DFT results

When the (100) face of ScGeTaO₆ in P4₂nm (9.3 Å thick film) is calculated with r²SCAN+D3(BJ), the electron affinity (EA) is 4.9 eV. When a 2D form of Hf₄ZrS₁₀ in C2/m (2 monolayers) is calculated with PET-MAD-S 1.6+D3(BJ) (machine-learned potential), the cleavage energy Ecl is 0.4 J/m2. When Ca₂CdAsSb in Cmc2₁ is calculated with HSE, the heat of formation is -1.0 eV atom⁻¹. When a magnesium-on-platinum substitution (Mg_Pt) in A15 Ti₃Pt (1 out of 8) is calculated with r²SCAN, the substitution energy E_sub is 3.7 eV. When a 2D form of CaPb₂Br₆ is calculated with r²SCAN+rVV10, the electron affinity (EA) is 3.8 eV. We ran r²SCAN on the (100) surface of YPtZnAl2 in I4mm (12.2 Å film) and found that its surface energy γ is 1.5 J/m2. When Nb substituting for Ta (site 1 of 2) in Ta4AlB10 in P6/mmm (8.33% Nb) is calculated with r²SCAN+SOC, the DOS near EF (about ±0.4 eV) is 0.243 states/eV per atom. We ran GGA-PBEsol on the (0001) face of nickel(II) selenide in P6₃/m (5.6 Å thick film) and found that its calculated band gap is 0.0 eV. When barium metaniobate in C2/m is calculated with r²SCAN, the heat of formation is -3.1 eV atom⁻¹. When a gallium-on-iron substitution (Ga_Fe) in a sheet of Fe₂NiTe₂ (1 out of 8) is calculated with HSE (remark: doubtful), the net magnetic moment of the simulation cell (spin only) is 24.99 μ_B. We ran MACE-MPA-0+D3(BJ) (machine-learned potential) on a germanium-on-gallium substitution (Ge_Ga) in MgGaAlO₄ in C2/m (1 out of 6) and found that its substitution energy E_sub is 1.7 eV. When a neutral sulfur vacancy defect (Vac_S) in Ga₄Se₃S in Pmn2₁ (32-atom host supercell) is calculated with r²SCANh, the calculated largest Eg near the Fermi energy is 0.950 eV and the calculated occupied-unoccupied gap is 0.950 eV. We ran GGA-PBEsol on the (110) face of CsRbTe₃ in Cmc2₁ (6.8 Å thick film) and found that its surface energy γ is 0.2 J/m2. We ran TASK on GaAl₄P₄As in Imm2 and found that its calculated band gap is 2.2 eV. When a cadmium-on-manganese substitution (Cd_Mn) in TiMoMn₄ in F4̄3m (1 out of 16) is calculated with PET-OMat-S (machine-learned potential), the substitution energy E_sub is 2.3 eV. We ran GGA-PBEsol on Cr₂₃C₆ in Fm3̄m and found that its DOS near EF (about ±0.4 eV) is 0.836 states/eV per atom. When a sheet of Nb2Pt2Se3STe4 is calculated with DFT-LDA (remark: doubtful: a reported test of magnetic order or of stability may not show what is said of it), the enthalpy of mixing from the two-dimensional end members NbPtSe₂Te₂ and NbPtS₂Te₂ of the same structure type is -0.191 meV/atom. We ran GGA-PBEsol on the (110) surface of MgLaCuZn in F-43m (9.7 Å film) and found that its surface energy γ is 1.0 J/m2. When Li₄LaSb₃O₈ in I4mm is calculated with SevenNet-0 (machine-learned potential) (remark: doubtful: the cell and its end members may not have kept one structure), the mixing energy relative to LiLaO₂ and LiSbO₂ in the P4/nmm structure is 22.47 meV/atom. We ran r²SCAN on a (001) film of MnSi2 (about 15 Å thick, with Au for the outermost Si) and found that its calculated band gap is 0.0 eV. When a cadmium-on-calcium substitution (Cd_Ca) in CaHf₃N₄ in P6₃/mmc (1 out of 6) is calculated with GGA-PBEsol, the DOS near EF (about ±0.4 eV) is 0.237 states/eV per atom. We ran GGA-PBEsol on the (110) face of TiMnFeCo in F4̄3m (4.0 Å thick film) (remark: doubtful) and found that its work function Φ is 4.4 eV. We ran GGA-PBEsol on a neutral N interstitial in Rh4Cu5 in I4/mmm (27-atom cell) and found that its DOS near EF (about ±0.4 eV) is 0.976 states/eV per atom. When Nb₄V₃MoCr₁₆ in P4̄3m is calculated with r²SCAN, the DOS near EF (about ±0.4 eV) is 1.133 states/eV per atom and the mixing energy relative to NbVCr₄ and NbMoCr₄ in the F4̄3m structure is -0.145 meV/atom. When Ge substituting for Ga (site 2 of 5) in ZnIn4Ga5 in P1 (1 in 15) is calculated with HISS, the DOS near EF (about ±0.4 eV) is 0.325 states/eV per atom. When neutral antisite nickel on the arsenic sublattice (Ni_As) in Ca₆NiAs₂ in P6̄2m (27-atom supercell, referenced to the pure elements) is calculated with MACE-MPA-0 (machine-learned potential), the formation energy E_f is 3.0 eV. When a neutral molybdenum vacancy defect (Vac_Mo) (site 1 of 2) in La₃MoO₆ in R3̄ (40-atom host supercell) is calculated with CAM-B3LYP (remark: not the ground state), the calculated largest Eg near the Fermi energy is 4.976 eV, the calculated occupied-unoccupied gap is 4.976 eV, the net magnetic moment of the simulation cell (spin only) is 6 μ_B and the maximum local spin moment is 1.834 μ_B. We ran r²SCAN on neutral antisite tellurium on the bismuth sublattice (Te_Bi) in a sheet of SiBiTe₃ (30-atom host supercell) and found that its vertical distance between the top and bottom atoms is 3.994 angstrom, its mean outward relaxation of the nearest neighbours around the defect is -0.017 angstrom and its maximum displacement of a host atom from its unrelaxed position is 0.031 angstrom. We ran mBEEF on Hf₂Sn in I4/mmm and found that its calculated band gap is 0.0 eV. When a neutral P vacancy in NiSiP2 in P-4m2 (32-atom cell) is calculated with SOGGA, the DOS near EF (about ±0.4 eV) is 0.440 states/eV per atom. We ran SevenNet-0 (machine-learned potential) on the (110) face of lithium metasilicate in Cmc2₁ (9.3 Å thick film) and found that its surface energy γ is 0.9 J/m2. When the (110) face of ZrAu₂Ga in Fm3̄m (7.0 Å thick film) is calculated with r²SCAN, the surface energy γ is 1.2 J/m2.